Simulation summary

La2O3 (lanthanum oxide) (space group No. 62) / PBEsol / low-frequency dielectric constant: 36.1; vs experiment: La2O3 (phase not stated): static permittivity 30 (gate dielectric material)
AlGa2Sb3 (space group No. 119), uniaxially strained by +3.6% along [100] / OFR2 / V/N: 29.0 Å³ per atom